orthorhombic Cu2O (100) surface (Cmcm), 3.7 Å slab by PBEsol => surface energy 0.6 J/m²
θ-Al2Cu (I4/mcm), (101) surface, 7.5 Å film by r²SCAN => surface energy 1.2 J/m²
tetragonal SrInP (100) surface (P4/nmm), 10.7 Å slab by HSE06 (remark: doubtful: it includes the strain energy of another functional's geometry) => surface energy 0.8 J/m²
cubic HfAuCuZn (110) surface (F-43m), 4.5 Å slab by r²SCAN => surface energy 1.4 J/m²
hexagonal Mg3PtAl3Ge2 (10-10) surface (P-62m), 5.8 Å slab by LDA (remark: doubtful: it includes the strain energy of another functional's geometry) => surface energy 1.1 J/m²
Y5Zn (P4/mmm), (110) surface, 5.0 Å film by PBEsol => surface energy 1.0 J/m²
rhombohedral FeCoPtNi (11-20) surface (R3m), 5.2 Å slab by MACE-MPA-0 (machine-learned potential) => surface energy 2.1 J/m²
tetragonal WIr2Al (110) surface (P4/mmm), 6.0 Å slab by HSE12s+SOC (remark: doubtful: it includes the strain energy of another functional's geometry) => surface energy 3.3 J/m²
CaAs2 (Pnma), (001) surface, 5.2 Å film by r²SCAN => surface energy 0.7 J/m²
tetragonal Au5Zn4Ge (101) surface (P4/mmm), 12.5 Å slab by HSE12s (remark: doubtful: it includes the strain energy of another functional's geometry) => surface energy 1.0 J/m²
tetragonal AuSn5P4 (110) surface (I4/mmm), 11.1 Å slab by r2SCAN+SOC (remark: doubtful: it includes the strain energy of another functional's geometry) => surface energy 0.4 J/m²
marcasite-type RuN2 (001) surface, 4.0 Å slab by PBEsol => surface energy 1.9 J/m²
tetragonal Ca5Zn4Ga (101) surface (P4/mmm), 10.6 Å slab by HSE06 (remark: doubtful: it includes the strain energy of another functional's geometry) => surface energy 0.8 J/m²
tetragonal Ta3VW4 (110) surface (P4/mmm), 11.2 Å slab by PET-OMAD-S (machine-learned potential) => surface energy 3.1 J/m²
alpha-ThCl4 (101) surface, 11.5 Å slab by PET-OMat-S (machine-learned potential) => surface energy 0.1 J/m²
tetragonal BaYPt2 (110) surface (P4/mmm), 7.5 Å slab by r²SCAN => surface energy 0.8 J/m²
rhombohedral YNi4ZnSn2 (11-20) surface (R-3m), 8.4 Å slab by SevenNet-0 (machine-learned potential) => surface energy 1.0 J/m²
tetragonal Hf2TaRu (110) surface (P4/mmm), 9.1 Å slab by MS1 (remark: doubtful: it includes the strain energy of another functional's geometry) => surface energy 2.1 J/m²
monoclinic Mg5Pt2 (001) surface (C2/c), 7.5 Å slab by SevenNet-l3i5 (machine-learned potential) => surface energy 0.8 J/m²
monoclinic Mo3IrPt2 (001) surface (P2/m), 13.3 Å slab by PET-OMAD-S (machine-learned potential) => surface energy 2.4 J/m²
Au4Ag3Al (P4/mmm), (110) surface, 4.2 Å film by HSE06 (remark: doubtful: it includes the strain energy of another functional's geometry) => surface energy 0.9 J/m²
hexagonal Hf2IrAl3 (10-10) surface (P63/mmc), 4.5 Å slab by N12 (remark: doubtful: it includes the strain energy of another functional's geometry) => surface energy 2.1 J/m²
CoNi (P-6m2), (11-20) surface, 7.4 Å film by LDA (remark: doubtful: it includes the strain energy of another functional's geometry) => surface energy 3.1 J/m²
tetragonal VMo4GeSi2 (101) surface (I4/mcm), 6.5 Å slab by PET-OMat-S (machine-learned potential) => surface energy 2.1 J/m²